Computed values

monoclinic Ba2SnS4 in #14 by r²SCAN, harmonic -> lowest zone-center optical phonon frequency from r2SCAN (imaginary modes shown as negative) 29 cm-1, max. phonon frequency at q = 0 (r2SCAN, without NAC) 379 cm-1, lowest cell-doubling phonon frequency (r2SCAN, negative if imaginary) 16 cm-1, largest imaginary phonon frequency (r2SCAN, given as negative, 0 if none) 0 cm-1, r²SCAN maximum phonon frequency ω_max 383 cm-1, average phonon frequency (r2SCAN) 160 cm-1
tetragonal Be2GeSiAs4 in #82, (211)-oriented surface by DFT-r2SCAN -> surface energy γ 1.1 J/m^2
PbSe3 in P21/m by r²SCAN+rVV10 -> bulk modulus B 18 GPa
ceria (CeO2) in #225 by r²SCAN+U -> total magnetic moment per atom 0.0 μ_B/atom
orthorhombic NbRhSi in #62 by DFT-r2SCAN -> electrical resistivity due to phonon scattering at 300 K along the least resistive direction 42.47 μΩ cm
ScHf2N3 in C2/m by DFT-r2SCAN -> reflectance contrast between polarisations at 633 nm 1 points, a* − b* -43.9
AuGeTe in Pmn21 by optB86b-vdW -> calculated band-gap energy 0.0 eV
alpha-BaZr(PO4)2 by BSE on r²SCAN -> X-ray linear dichroism (XLD) at the phosphorus K edge 0.40 Mb, BSE depth of the lowest-energy P K-edge XAS peak below the CBM 1.4 eV
tetragonal Ti3Si in #86, (201)-oriented surface by DFT-PBEsol -> surface energy γ 2.3 J/m^2
Ag2GaAlSe2S2 in C2, (20-1) surface by DFT-r2SCAN -> surface energy γ 0.5 J/m^2
AgIn3Sb2Te2 in P-4m2 by r²SCAN+rVV10 -> bulk modulus B 45 GPa
trigonal Re2N in #162 by r²SCAN, from the Fermi surface -> ⟨ω_p⟩ 5.12 eV